compound & symmetry & case & theory & remark & result \\
\hline
trigonal ordered In$_{0.5}$Ga$_{0.5}$P$_{0.5}$Sb$_{0.5}$ & P3m1 & tin substitutional on phosphorus ($\mathrm{Sn_{P}}$), 1 out of 9 & PET-MAD-S 1.6+D3(BJ) (machine-learned potential) & - & substitution energy 1.46 eV \\
triclinic CuMg$_{2}$TeO$_{6}$ & P1 & - & r2SCAN meta-GGA & - & calculated widest gap near the Fermi level 1.093 eV; calculated gap between filled and empty levels 1.093 eV \\
tetragonal Ga$_{3}$AgPt$_{4}$Ca$_{2}$ & P$\bar{4}$m2 & neutral gallium vacancy ($\mathrm{V_{Ga}}$) (8-fold site), supercell size: 30 atoms & r²SCAN+SOC & - & density of states within about 0.4 eV of the Fermi level 0.325 states/eV per atom \\
hexagonal InPdHf & P$\bar{6}$2m & - & HSE06 hybrid DFT & - & density of states within about 0.2 eV of the Fermi level 0.312 states/eV per atom \\
orthorhombic TlAgS & Pnma & - & DFT (PBEsol) & - & volume 23.0 Å³ per atom \\
hexagonal Zn$_{3}$Ir$_{2}$Ti$_{3}$ & P$\bar{6}$2m & (10$\bar{1}$0) slab, 18.1 Å slab & DFT (PBEsol) & - & work function 4.22 eV \\
CrIr5 & P-62m & (10-10) surface, 12.2 Å film & r2SCAN meta-GGA & doubtful: the cells may be in different spin or electronic states, so their differences needn't come from the stated change & work function 5.04 eV \\
rhombohedral ordered TiPtGe$_{0.25}$Si$_{0.75}$ & R3m & neutral platinum on the titanium site ($\mathrm{Pt_{Ti}}$) (site 1 of 4), vs. pure elements, 36 atoms/cell & r²SCAN+rVV10 & doubtful: it includes the strain energy of another functional's geometry & formation energy 4.32 eV \\
TiVO4 & P21/m & Br substituting for O (site 4 of 4), 1 in 16 & HSE06 hybrid DFT & doubtful & calculated widest gap near the Fermi level 2.146 eV \\
Sr2PdGe2 & C2/m & neutral Ge vacancy (3-fold site), 30-atom cell, from the pure elements & r²SCAN+D3(BJ)-ATM & doubtful: it includes the strain energy of another functional's geometry & formation energy 1.84 eV \\
monoclinic Ga$_{5}$InN$_{5}$As & Cm & neutral copper interstitial defect ($\mathrm{Cu_{i}}$), supercell size: 36 atoms & HSE06 hybrid DFT & - & density of states within about 0.4 eV of the Fermi level 0.070 states/eV per atom \\
tetragonal AlIn$_{2}$Hf$_{9}$ & P4/mmm & - & r²SCAN+SOC & - & density of states within about 0.4 eV of the Fermi level 0.809 states/eV per atom \\